{"compound": "In4Te2SeS", "system": "sheet", "method": "PBE0@PBE", "remark": "doubtful", "ionization energy [eV]": 5.9}
{"compound": "TiZrPTe2", "system": "two-dimensional crystal", "method": "r2SCAN", "density of states within about 0.2 eV of the Fermi level [states/eV per atom]": 0.391}
{"compound": "CaPbHf2O6", "space_group": "P4/mmm, no. 123", "method": "PBE", "remark": "doubtful", "mean electron mass [m_e]": 0.71}
{"compound": "monoclinic zirconium(IV) oxide", "space_group": "P2_1/c, no. 14", "system": "+1.5% (001) biaxial strain", "method": "PBEsol", "remark": "doubtful", "hole mass (harmonic mean over directions) [m_e]": 2.540}